gallium mononitride (P6₃mc, hexagonal), wurtzite structure, in compression along [2-1-10], other stresses relaxed
functional: r²SCAN
energy increase ΔE over the unstrained state at 0.8% compressive strain: 0.7 meV atom⁻¹
energy increase ΔE over the unstrained state at 2% compressive strain: 4.5 meV atom⁻¹
energy increase ΔE over the unstrained state at 4% compressive strain: 18.4 meV atom⁻¹
energy increase ΔE over the unstrained state at 6% compressive strain: 43.0 meV atom⁻¹
energy increase ΔE over the unstrained state at 8% compressive strain: 79.0 meV atom⁻¹
energy increase ΔE over the unstrained state at 10% compressive strain: 127.7 meV atom⁻¹

Al3Sc (Pm-3m), L12 structure, in shear on (111) along [1-10], other stresses relaxed
functional: r²SCAN
stored elastic energy under 19.9% shear deformation: 120.8 meV atom⁻¹
stored elastic energy under 21% shear deformation: 130.4 meV atom⁻¹
stored elastic energy under 22.8% shear deformation: 145.7 meV atom⁻¹
stored elastic energy under 24.5% shear deformation: 159.9 meV atom⁻¹

elemental ruthenium (P6₃/mmc, hexagonal), in shear on (0001) along [1-100], other stresses relaxed
functional: r²SCAN
stored elastic energy under 1.4% shear deformation: 1.6 meV atom⁻¹
stored elastic energy under 3.5% shear deformation: 10.1 meV atom⁻¹
stored elastic energy under 7% shear deformation: 39.6 meV atom⁻¹
stored elastic energy under 10.5% shear deformation: 84.0 meV atom⁻¹
stored elastic energy under 12.2% shear deformation: 109.5 meV atom⁻¹
stored elastic energy under 14% shear deformation: 135.6 meV atom⁻¹

AlN (P63mc), ordered alloy with Y on 1 of 4 Al sites, wurtzite structure, neutral Al3YN4 cell of symmetry P3m1, Y fills whole (0001) planes, in tension along [0001], other stresses relaxed
functional: r²SCAN
energy relative to the unstrained structure at 15% tensile strain: 213.1 meV atom⁻¹
energy relative to the unstrained structure at 16.2% tensile strain: 241.6 meV atom⁻¹
energy relative to the unstrained structure at 17.5% tensile strain: 268.2 meV atom⁻¹